First-principles data

Compound, Symmetry, System, Method, Remark, Result
Zr4AlN2, P63/mmc, (10-11) surface, r²SCAN, -, surface formation energy 1.76 J m⁻²
Zn3Se2S, Cc, -, r²SCAN, -, B0 71 GPa
RbCuSn3, I4mm, -, r²SCAN, -, ΔEf -0.12 eV per atom
Sr2HfS4, Pbam, -, HSEsol, without LO-TO splitting, highest Γ-point phonon frequency 342 1/cm
Zn2SnSe4, I-42m, -, r²SCAN, -, elastic shear modulus 22 GPa; E 55 GPa
Sr2AgGe2, C2/m, -, r²SCAN, -, calculated band gap Eg 0.00 eV
TiSnO4(100), Cmmm, -, the study of adsorption in HSE06+D4 (starting from r²SCAN's structures), -, adsorption energy of hydrogen from HSE06 with the D4 dispersion correction -1.24 eV
Ho3Er3MnBi2(10-10), P-62m, -, r²SCAN, -, surface formation energy 0.90 J m⁻²
Sb4SeS2, R-3m, -, r²SCAN+D4, -, net magnetic moment μ 0.00 Bohr magnetons per atom
FeMoO4Cl, P4/nmm, -, r²SCAN+U+rVV10, -, calculated band gap Eg 2.53 eV
Ni2VTe3, P63/mmc, -, r²SCAN+rVV10, -, volume 19.9 Å^3/atom
FeNiSb4, P2/m, (110) surface, r²SCAN, -, surface formation energy 0.68 J m⁻²
chalcopyrite MgSnAs2, -, -, "the study of doping limits (r²SCAN, against HSE06's band edges)", -, n-type doping limit below the CBM -0.32 eV; EF − EV at the p-type doping limit 0.36 eV; lower of the n-type and p-type doping limits -0.32 eV
ScRhGe, P-62m, -, r²SCAN, -, volume 16.4 Å^3/atom
Y2ZnS4, Pnma, -, r²SCAN, -, volume 24.0 Å^3/atom
SrGa4O7, C2/c, -, "a calculation of effective masses (r²SCAN on HSE06's structure, without spin-orbit coupling)", or more, hole effective mass in the heaviest direction 50 m_0